Calculated properties

Nb8 Ta1 Ti2 (No. 12) | PBEsol | calculated VBM–CBM gap: 0.00 eV
Ba1 Nb1 O6 Pb1 Ti1 (No. 139) | rMS-RPBEl | calculated VBM–CBM gap: 0.00 eV
Al1 Cu5 Ni2 Pt2(100) slab (No. 5), thickness t = 8.4 Å | r2SCAN+rVV10 | calculated VBM–CBM gap: 0.00 eV
Co4 Ti5 W1(110) slab (No. 123), thickness t = 8.5 Å | PBEsol | calculated VBM–CBM gap: 0.00 eV